First-principles data

| crystal | case | theory | remark | vacuum level step across the film (positive-polarization side minus negative-polarization side) [eV] |
|---|---|---|---|---|
| a free-standing (001) film of 4 cation layers cut from polar orthorhombic (Pca21) Hf0.5Zr0.5O2 | polar axis c, Hf and Zr in alternate planes, with 1 × (OH⁻ added on the positive face and H⁺ added on the negative face) per 26 Å² cell | PBEsol on r²SCAN+rVV10 geometries | not checked against measurements; sensitive to the arrangement of H | 0.09 |
| freestanding HfO<sub>2</sub> membrane with (111) faces and 5 cation layers, derived from the polar oIII polymorph (Pca2_1) | polar axis c, with 1 × (O replaced by N on the positive face and H⁺ added on the negative face) per 45 Å² cell | LDA on r²SCAN+rVV10 geometries | not checked against measurements; sensitive to the arrangement of H | 0.38 |